Computed values

1. Pd at the Σ9 (114)[1-10] symmetric tilt grain boundary in bcc Mo, one solute atom per 0.84 nm²: r²SCAN (remark: not checked against measurements) free-surface segregation energy from a substitutional site in bulk Mo (negative if bound) (solute left where the cleavage finds it) -1.89 eV